crystal; symmetry; method; result
AgZr5Sb3; P6_3/mcm; PBEsol; density of states within about 0.4 eV of the Fermi level 0.658 states/eV per atom
ordered Al0.5In0.5N; R-3m; PBE; formation energy -0.30 eV/atom